Computed values

At the RPBE//rev-vdW-DF2 level, the reaction Me-amd* + H2O* → HMe-amd* + OH* on Ru(10-11) (HMe-amd: N,N'-dimethylacetamidine, Me-amd: N,N'-dimethylacetamidinate) (remark: not checked against measurements) shows a reaction energy at infinite separation of the adsorbed species of -0.16 eV. According to optB88-vdW//rev-vdW-DF2, the surface reaction SiH3F_ads → SiH3_ads + F_ads on single-crystal Mo(321) (remark: not checked against measurements) has a reaction energy at infinite separation of the adsorbed species of -0.95 eV. According to r²SCAN+rVV10//rev-vdW-DF2, the reaction SiH2OC(CH3)(CHC(CH3)(O))* → acac* + SiH2* on Rh(211) (acac: acetylacetonate) (remark: not checked against measurements; the slab's lower magnetic state isn't used) has a reaction energy at infinite separation of the adsorbed species of 0.08 eV. At the optB88-vdW//rev-vdW-DF2 level, PF2(a) → PF(a) + F(a) on NiAl(110)-Al/Ni (remark: not checked against measurements) shows a reaction energy at infinite separation of the adsorbed species of -0.88 eV. According to PBE0-D3(BJ) on r²SCAN+rVV10 geometries, the reaction Si-C + H2O → Si-OH + H-C of one molecule with one Si-C bond in amorphous SiBCN containing 8 atomic percent hydrogen (modeled as Si28B24N54C8H10) (mean over 3 typical bonds) (remark: the same calculation in r2SCAN+rVV10 missed its lab check on reaction energies; the glass is a bond-switching model; this glass's gap and easiest reactions may be those of defects; many such bonds gave no path; at some sites the attacked bond doesn't fully break) has an energy of the product minus that of the free molecule plus the empty glass of 1.66 eV. According to rev-vdW-DF2//r²SCAN+rVV10, the etch step (*Si)2(*SiH)SiH + I(g) → (*Si)2(*SiH)Si• + HI(g) (I• taking H) on Si(100)-(2×1), with one H on each dimer atom (1.18 nm² cell) (remark: not checked against measurements; without the halogen atom's spin-orbit coupling) has a ΔE_rxn with reactants and products at infinite separation of 0.03 eV. According to optB88-vdW//rev-vdW-DF2, *SiH2OH → *SiH2 + *OH on the Si-terminated (112) facet of tetragonal-phase MoSi2 (remark: not checked against measurements) has a reaction energy at infinite separation of the adsorbed species of -0.36 eV. According to rev-vdW-DF2, the surface reaction SiHCl3_ads → SiCl3_ads + H_ads on single-crystal Co(0001) (remark: not checked against measurements) has a reaction energy at infinite separation of the adsorbed species of -1.55 eV.